First-principles data

Crystal & System & Theory & Remark & Result \\
\hline
bond-breaking step HCHO* → HCO* + hydrogen adatom on rhodium (111) with a preadsorbed PF$_{3}$ density of 3.0 nm⁻² & 1.01 nm² cell & r²SCAN+rVV10//rev-vdW-DF2 & not checked against measurements; the slab's lower magnetic state isn't used & reaction energy relative to isolated adsorbed species, without coadsorbate interactions -0.56 eV \\
the aqueous cleavage of the B-O bond of B(OH)F-OSi(OH)3 (a cluster model of borosilicate glass) by H2F3⁻ & 3 further explicit waters, etchant at 1 mol/L, associative path & ωB97M-V/SMD//B3LYP-D4 & this method missed its lab check; no saddle was found, so a constrained structure stands in for it & Gibbs free energy ΔG at 25 °C of the second transition state, involving cleavage of the B–O bond and 2 hydrogen transfers, referenced to infinitely separated reactants 12.4 kJ mol⁻¹ \\
CoCl$_{2}$(10-14) + 1 CoCl$_{2}$ unit & reaction Co(CH3CN)2* + 2 Cl* → CoCl2(CH3CN)2(g) at the added Co atom (originally bonded to 4 Cl), 1.49 nm² cell & ωB97M-V//r²SCAN+rVV10 & not checked against measurements & desorption energy of the volatile etch product 2.21 eV \\
free-standing 2H-MoTe$_{2}$ monolayer with Nb at the Te site & - & dielectric-dependent range-separated hybrid r²SCAN & such values missed their lab check & (+1/0) defect level above the top of the valence band 0.92 eV; donor ionization energy (+1/0) 0.98 eV; (+1/0) transition level referenced to vacuum -4.48 eV; acceptor ionization energy (0/−1) 1.34 eV; (0/−1) defect level below the bottom of the conduction band 0.56 eV; (0/-1) transition level referenced to vacuum -4.06 eV \\